Computed values

Compound & Symmetry & Theory & Result \\
\hline
BaLa$_{2}$MnS$_{5}$ (barium lanthanum manganese sulfide) & I4/mcm & DFT (PBE) & density 4.75 g/cm³; energy above competing phases -8 meV/atom; cohesive energy 5.15 eV/atom \\
PbSnMo$_{2}$S$_{6}$ (lead tin molybdenum sulfide) & P1 & hybrid DFT (HSE06) & calculated least direct gap 1.16 eV \\
RbAu$_{3}$S$_{2}$ (rubidium gold sulfide) & P$\bar{3}$m1 & r2SCAN+rVV10 & bulk modulus 20 GPa \\
KCaBr$_{3}$ (potassium calcium bromide) & Cmcm & r2SCAN+rVV10 & calculated least direct gap 5.18 eV \\
AlRbSiS$_{4}$ & I$\bar{4}$ & GW (G₀W₀@r2SCAN) & calculated band gap 5.9 eV \\
Sn$_{2}$K$_{3}$HO$_{3}$ & P$\bar{3}$m1 & hybrid DFT (HSE06) & calculated band gap 2.6 eV \\
Li$_{2}$C$_{3}$Se & P$\bar{3}$m1 & DFT (r2SCAN) & energy of formation -0.7 eV per atom \\
Li-Rh-Al compound Li$_{2}$RhAl & F$\bar{4}$3m & DFT (r2SCAN) & bulk modulus 87 GPa \\
Fe-Co-Ir compound FeCoIr$_{2}$ & P4/mmm & DFT (r2SCAN) & largest atomic moment 3.17 μB; magnetisation 0.00 T; size of the spin polarisation at Fermi level 0.0 %; lead of parallel spins over the best other order -159 meV per magnetic atom \\
ScTi$_{3}$S$_{6}$ (scandium titanium sulfide) & C2/m & DFT (r2SCAN) & density 3.36 g/cm³; energy above competing phases 12 meV/atom; cohesive energy 5.35 eV/atom; states at Fermi level 0.23 per eV per atom \\
LiGaSi2N4 & Cc & hybrid DFT (HSE06) & calculated band gap 4.9 eV \\
K$_{2}$MgCrF$_{6}$ (potassium magnesium chromium fluoride) & P4/mmm & DFT (r2SCAN) & volume 14 Å³ per atom \\
AsTe & P21/c & vdW-DF-cx & energy of formation 0.1 eV per atom \\
MnVO3 & P-1 & DFT (r2SCAN) & density 4.93 g/cm³; energy above competing phases 4 meV/atom \\
Eu$_{2}$PI & R$\bar{3}$m & DFT (r2SCAN) & density 6.01 g/cm³; energy above competing phases -66 meV/atom; cohesive energy 3.91 eV/atom; states at Fermi level 0.37 per eV per atom \\
YTiB4 & Cmmm & DFT (r2SCAN) & volume 11 Å³ per atom \\
FeCoRhGe (iron cobalt rhodium germanide) & F$\bar{4}$3m & DFT (r2SCAN) & largest atomic moment 3.27 μB; magnetisation 1.29 T; size of the spin polarisation at Fermi level 44 %; lead of parallel spins over the best other order 98 meV per magnetic atom \\
Ni$_{2}$O$_{5}$P & I4$_{1}$/amd & DFT (PBE) & density 4.47 g/cm³; energy above competing phases -16 meV/atom; cohesive energy 4.95 eV/atom; states at Fermi level 0.12 per eV per atom \\
FeCaSiO$_{4}$ & Pnma & r2SCAN+U & calculated least direct gap 3.13 eV \\
Zr-Co-Be compound ZrCo$_{2}$Be & Fm$\bar{3}$m & DFT (r2SCAN) & volume 13 Å³ per atom \\
LaPdSb (lanthanum palladium antimonide) & P6$_{3}$/mmc & DFT (r2SCAN) & density 7.95 g/cm³; energy above competing phases -103 meV/atom; cohesive energy 4.79 eV/atom; states at Fermi level 0.18 per eV per atom \\
NiMnO$_{2}$ (nickel manganese oxide) & R$\bar{3}$m & r2SCAN+U & volume 10 Å³ per atom \\
LaTiNbO$_{6}$ (lanthanum titanium niobium oxide) & P312 & DFT (r2SCAN) & calculated least direct gap 3.97 eV \\
HfSiO$_{4}$ & I4$_{1}$/amd & evGW0 from r2SCAN & least direct gap by evGW0 8.96 eV \\